Calculated properties

HSE06 gives Li4MnTe4 (No. 121) a magnetization M of 0.33 μB per atom.
SCAN predicts that Pt5CuP (No. 123) (lattice parameters set to Pt5AgP values) has a DOS near EF (about ±0.2 eV) of 0.776 states/eV per atom.
LDA (VWN) predicts that Ni4CoAl5 (P4/mmm) has a calculated band gap Eg of 0.00 eV.
r2SCAN gives Sc2Si3 (No. 71) a volumetric mass density of 3.414 g/cm³, an average nearest-neighbor distance ⟨dNN⟩ of 2.560 angstrom, an a-axis lattice constant of 3.725 angstrom, a b of 5.736 angstrom, a c-axis length of 7.928 angstrom and an average first-shell bond length around the Si site of 2.695 angstrom.
HSE06 gives ScGaInAlN4 (Pm) an average volume per atom of 12.8 Å³/atom.
LDA predicts that Hf2RuPdP2 (No. 115) has a me* of 0.66 m_e.
r2SCAN predicts that Zr2FeAl3 (No. 194) (remark: not the ground state; doubtful) has an average volume per atom of 16.9 Å³/atom.
PET-MAD-S 1.6 (machine-learned potential) gives YB6 (Pm-3m) (+3% uniaxial strain along [111], other dimensions held) a strain energy per atom of 5.805 meV per atom and a stress along the uniaxial loading direction (positive for tension) of 6.231 GPa.
HSE06 predicts that Mn2GeBr6 (No. 162) (P-31m atomic arrangement with 33% mixed pairs) has a calculated band gap Eg of 3.58 eV.
SevenNet-l3i5 (machine-learned potential) gives Pb2HgSnTe4 (No. 10) a formation energy from the elements of -0.28 eV atom⁻¹.
r2SCAN+D3(BJ) predicts that antimony(V) chloride (No. 14) (P = 3 GPa) has an a-axis lattice constant of 9.149 angstrom, a b of 11.18 angstrom, a c-axis length of 11.64 angstrom, a volumetric mass density of 3.518 g/cm³, an average nearest-neighbor distance ⟨dNN⟩ of 2.354 angstrom and a shortest bond length from Cl to its first coordination sphere of 2.304 angstrom.
PBEsol+SOC predicts that Sc3Co2Al4 (P-6) (spins ferromagnetic) has a magnetization M of 0.06 μB per atom.
HSE06 gives TiAg2Al (No. 225) a lowest optical phonon frequency at Γ (imaginary shown as negative) of 114.8 cm⁻¹.
optB86b-vdW predicts that IrFeZn6 (No. 25) (remark: not the ground state) has a DOS near EF (about ±0.2 eV) of 0.571 states/eV per atom, a spin polarization near the Fermi level of -40.53 % and a maximum spin magnetic moment on a single atom of 2.035 μB.
r2SCAN gives AgPtAu6 (No. 139) (biaxially strained by +0.75% in the (110) plane) an a-axis lattice constant of 4.147 angstrom, a c-axis length of 16.08 angstrom, a volumetric mass density of 17.84 g/cm³, an average nearest-neighbor distance ⟨dNN⟩ of 2.868 angstrom, a shortest bond length from Ag to its first coordination sphere of 2.858 angstrom and a longest Ag–neighbour distance in the first coordination sphere of 2.960 angstrom.
PET-OMat-S (machine-learned potential) gives Pt5Ag3 (Amm2) (+0.5% biaxial strain in the (001) plane) a strain energy per atom of 0.605 meV per atom and an average in-plane normal stress (+ tensile, − compressive) of 1.193 GPa.